Simulation summary

r2SCANh run on MgCu2P2O8 [C2] (remark: doubtful) finished: calculated width of the largest electronic gap close to EF = 2.742 eV
HISS run on Cr2TiO4 [Fddd, orthorhombic], neutral oxygen self-interstitial, 28-atom cell finished: calculated width of the largest electronic gap close to EF = 1.336 eV, calculated energy separation between the highest filled and lowest empty states = 1.336 eV, total spin moment ms of the cell = 0.000 Bohr magnetons, maximum local spin moment = 3.208 Bohr magnetons
HSEsol run on perovskite YGaO3 finished: calculated width of the largest electronic gap close to EF = 5.747 eV, calculated energy separation between the highest filled and lowest empty states = 5.747 eV
DD-PBE0 run on MgZn7O8 [C2], neutral Zn vacancy (site 3 of 4), 32-atom cell finished: calculated width of the largest electronic gap close to EF = 1.748 eV, calculated energy separation between the highest filled and lowest empty states = 0.809 eV, total spin moment ms of the cell = 2 Bohr magnetons, maximum local spin moment = 0.555 Bohr magnetons
WC run on aluminium vanadate (AlVO4) [C2/m, monoclinic] finished: calculated width of the largest electronic gap close to EF = 2.360 eV, calculated energy separation between the highest filled and lowest empty states = 2.360 eV
hybrid DFT (HSE06) run on K2P2O5F2 [C2/c, monoclinic], sodium-for-potassium substitution, 1 in 8 finished: calculated width of the largest electronic gap close to EF = 6.931 eV, calculated energy separation between the highest filled and lowest empty states = 6.931 eV
hybrid DFT (HSE06) run on KHgC2N2I [Cmcm, orthorhombic], barium-for-potassium substitution, 1 in 6 finished: calculated width of the largest electronic gap close to EF = 3.156 eV, calculated energy separation between the highest filled and lowest empty states = 0.000 eV
DFT-LDA run on Ag2SiS3 [P2_1/c, monoclinic], mercury-for-silver substitution (4-fold site), 1 in 8 finished: calculated width of the largest electronic gap close to EF = 0.919 eV, calculated energy separation between the highest filled and lowest empty states = 0.000 eV